Simulation summary

crystal, symmetry, system, functional, remark, result, expt.
WFeSr₃O₇, "I4mm, No. 107", +1.8% shear strain between [001] and [110], PBE, -, nearest-neighbor distance averaged over all atoms 2.100 Å; min. O–1NN distance 1.873 Å; first-shell O bond distance (max.) 2.048 Å, -
WSnO₅, "Pmm2, No. 25", -, r2SCAN, -, ΔEf -1.90 eV per atom, -
TiZrHfO₆, "P3m1, No. 156", -, PBEsol+U, -, reciprocal of the direction-averaged inverse hole effective mass 0.701 m0, -
Na2H3CO4F, P21/m, -1% biaxial strain in the (010) plane, vdW-DF-cx, -, CBM effective mass 0.60 m0, -
3R-GaSe, -, +1.2% biaxial strain in the (0001) plane, LDA, -, CBM effective mass 0.08 m0, unstrained GaSe (phase not stated): electron mass 0.5 m_e (in the basal plane)
GeS, -, "two-dimensional crystal, on the lattice of GeSe", LDA, -, calculated energy band gap 1.53 eV, -
SrH2GeO4, I-42d, -, PBEsol, -, CBM effective mass 0.42 m0, -
SnGeSi₂O₈, "Pm, No. 6", -, PBE, -, cell volume per atom 9.5 Å3/atom, -
Cd₄S₃Se, "Pmm2, No. 25", +0.8% biaxial strain in the (001) plane, Stillinger-Weber (force field), without LO-TO splitting, highest optical phonon frequency at Γ 374 cm⁻¹, -
Ga₄Mn, "Im3̄m, No. 229", -1.5% uniaxial strain along [111], PBE, doubtful, "near-Fermi-level density of states (DOS, window half-width ≈ 0.4 eV) 0.351 states/eV per atom", -
GaInSc₂O₆, "P3̄m1, No. 164", -0.8% biaxial strain in the (0001) plane, MACE-MPA-0+D3(BJ) (machine-learned potential), -, energy difference ΔE with respect to the unstrained lattice 1.844 meV/atom; average in-plane stress (tensile positive) -3.039 GPa, -
LaYAl2O6, P4/mmm, "+1.6% uniaxial strain along [001], other dimensions held", r2SCAN, -, calculated Eg^dir 3.615 eV, -